Calculated properties

According to BEEF-vdW, the neutral point defect Cu_Ge (4-fold site) in Ba₂Cu₄SnGe₃ (P-4m2) (supercell size: 30 atoms, reference: pure elements) (remark: doubtful: it includes the strain energy of another functional's geometry) has a formation energy of 0.4 eV.
At the r2SCAN level, the neutral point defect Caᵢ in SrCa₂Ag₉ (C2/m) (36-atom host supercell) shows a density of states within about 0.4 eV of the Fermi level of 0.431 states/eV per atom.
According to r2SCAN+D3(BJ), a sheet of TaPtS2Se2 (Cm) (4 layers) has a cleavage energy of 0.5 J/m².
According to SevenNet-l3i5 (machine-learned potential), the point defect In_Nb (3-fold site) in hexagonal perovskite Ba₅Nb₄O₁₅ (1-in-4 replacement) has a substitution energy of 7.8 eV.
According to PBEsol, the point defect Sn_Sb in Y₆FeSb₂ (P-62m) (25% Sn doping) has a density of states within about 0.4 eV of the Fermi level of 1.062 states/eV per atom, a spin polarisation near the Fermi level of 4.75 %, a net spin moment of the cell of 0.292 μB and a largest spin moment on one atom of 1.261 μB.
At the PBEsol level, Nb₄ZnSnC₂ (11-20) (P-6m2) (7.9 Å thick film) shows a surface energy of 2.4 J/m².
At the optB88-vdW level, Ba₄PBr₅ (Immm) shows a hole mass (harmonic mean over directions) of 2.391 m_e.
At the TM level, a freestanding sheet of Sc₂BiSbTe₆ (Pm) (2L) (remark: doubtful) shows an electron affinity of 3.4 eV.
According to HSE03, a (1 1 0) slab of aluminum vanadate (AlVO₄) (Cmcm) (9.1 Å thick film) has an ionization energy of 8.8 eV.
At the MS1 level, the neutral point defect Sn_Pt in Ta₆PtSn (Pm-3) (supercell size: 32 atoms, reference: pure elements) shows a formation energy of 1.2 eV.
At the HSE06 level, the neutral point defect Al_Sc (8-fold site) in Sc₃Cu₂Al (P4/mmm) (24-atom host supercell) shows a density of states within about 0.4 eV of the Fermi level of 0.456 states/eV per atom.
At the PET-OMat-S (machine-learned potential) level, Co2Ni3Cu2 (Cm) shows a shear modulus (Hill average) of 79.44 GPa, a Young's modulus (Hill average) of 208.1 GPa, a highest zone-centre vibration of the computed cell of 271.1 cm⁻¹, an energy of mixing from Co5Cu2 and Ni5Cu2 in the C2/m structure of -4.893 meV/atom, a Poisson's ratio (Hill average) of 0.310 and a longitudinal speed of sound in a polycrystal of 5.651 km/s.
According to PBEsol, the (11-20) surface of AgCu2 (P-3m1) (6.7 Å film) has a work function of 4.4 eV.
According to HISS, Cr₂Al (P-3m1) has a density of states within about 0.2 eV of the Fermi level of 0.397 states/eV per atom and a mean Fermi velocity of 6.323 10⁵ m/s.
According to HLE17, the neutral point defect Cr_Mn in CeCr₄Mn₃O₁₂ (Im-3) (40-atom host supercell) (remark: not the ground state; doubtful) has a density of states within about 0.4 eV of the Fermi level of 0.186 states/eV per atom, a spin polarisation near the Fermi level of 99.22 %, a net spin moment of the cell of 21 μB and a largest spin moment on one atom of 3.987 μB.
At the r2SCAN level, the neutral point defect V_Ga in MgGa₂ (Fd-3m) (Ga-rich case, periodic cell with 48 atoms) (remark: doubtful) shows a formation energy of -0.3 eV.
At the r2SCAN level, GaAl₂P₃ (Cc) shows a hole mass (harmonic mean over directions) of 0.320 m_e, a shear modulus (Hill average) of 54.01 GPa, a Young's modulus (Hill average) of 135.1 GPa, a Poisson's ratio (Hill average) of 0.251, a Vickers hardness (empirical estimate) of 8.155 GPa and a longitudinal speed of sound in a polycrystal of 7.435 km/s.
At the GFN1-xTB (tight binding) level, GaAl₃P₃Bi (R3m) shows a volume of 25 Å³ per atom.
At the HSE06 level, discandium carbide (Sc₂C) (P-3m1) (remark: doubtful: it includes the strain energy of another functional's geometry) shows a formation energy of -0.6 eV per atom.
At the SOGGA level, the point defect Zn_Co in ZrCo₂BSi (I4mm) (1-in-10 replacement) shows a substitution energy of 1.5 eV.
At the PET-OMAD-S (machine-learned potential) level, magnesium germanium nitride (MgGeN₂) (I-42d) shows a formation energy of -0.7 eV per atom.
According to BEEF-vdW, a (100) thin film of SrPd₂P₄ (thickness t ≈ 10 Å (ordered-cell indices), Sb substitution at the outermost P sites) has a work function of 4.1 eV.
At the HSE06 level, HfZrC (P3m1) shows a density of states within about 0.2 eV of the Fermi level of 0.456 states/eV per atom and a mean Fermi velocity of 4.219 10⁵ m/s.
At the r2SCAN level, the point defect Ag_Mg in CaMgIn (I4/mmm) (1-in-10 replacement) shows a substitution energy of 0.1 eV.